DFT results

Q: What does r²SCAN molecular dynamics give for the recoil ejection of SiH from the surface of Si(111):H (1 H on each outermost Si) (kick 25° from the outward normal at a random open azimuth to the group SiH as a whole, which has 3 Si-Si bonds to the surface and whose Si lies 1.50 Å below the highest atom, 1.15 nm² cell at 0 K) (remark: this method missed its lab check on differences between elements' cohesive energies)?
A: The threshold recoil energy Eth is 9.77 eV and the threshold recoil energy as a multiple of the removal energy without relaxation is 1.41.

Task: estimate the r²SCAN molecular dynamics result for the recoil ejection of F from the surface of fluorinated monoclinic HfO2(001), with 7.6 bridging F per nm² (kick along the outward normal to the F atom, which has 2 F-Hf bonds to the surface and is outermost, 1.06 nm² cell at 0 K) (remark: not checked against measurements; the fragment may still share charge with the slab where its flight was stopped).
Answer: threshold recoil energy Eth 8.29 eV and threshold recoil energy as a multiple of the removal energy without relaxation 1.13

Q: What does r²SCAN molecular dynamics give for the recoil ejection of F from the surface of F-modified Cu(111) (1.5 F nm⁻² added to the bare surface) (outermost F atom with 3 F-Cu bonds to the surface, recoil along the outward surface normal, 0.66 nm² cell, 0 K) (remark: this method missed its lab check on differences between elements' cohesive energies; may be off, as the trajectory didn't conserve energy well; the fragment may still share charge with the slab where its flight was stopped)?
A: The threshold recoil energy Eth is 4.25 eV and the threshold recoil energy as a multiple of the removal energy without relaxation is 1.02.